Formula & Symmetry & Functional & Calculated E$_g$ (with SOC) [eV] \\
\hline
MgZrSb2 & P-3m1 & HSE06 & 0.00 \\
Ti$_2$Rh$_5$Pt & Pbam & r2SCAN & 0.00 \\